Calculated properties

| compound | space group | system | functional | result |
|---|---|---|---|---|
| rhombohedral AlTa₃P₆O₂₄ | R3 | for T = 300 K | r²SCAN | single-grain lattice thermal conductivity κ_l (a axis, 100 nm grain) 1.5 W/(m·K); intragranular κ_lat along the b axis (grain size 100 nm) 1.5 W/(m·K); c-axis κ_ph within one 100 nm crystallite 1.2 W/(m·K) |
| BaAgB9O15 | R3c | at 300 K | r²SCAN | c-axis κ_ph within one 100 nm crystallite 3.5 W/(m·K) |
| triclinic Li₂C₂N₈·2H₂O | P1̄ | for T = 300 K | r2SCAN+rVV10 | single-grain lattice thermal conductivity κ_l (a axis, 100 nm grain) 6.6 W/(m·K); intragranular κ_lat along the b axis (grain size 100 nm) 6.9 W/(m·K); c-axis κ_ph within one 100 nm crystallite 3.5 W/(m·K) |
| rhombohedral CaFeTiP₃O₁₂ | R3c | for T = 300 K | r2SCAN+U | single-grain lattice thermal conductivity κ_l (a axis, 100 nm grain) 2.0 W/(m·K); intragranular κ_lat along the b axis (grain size 100 nm) 2.0 W/(m·K); c-axis κ_ph within one 100 nm crystallite 1.7 W/(m·K) |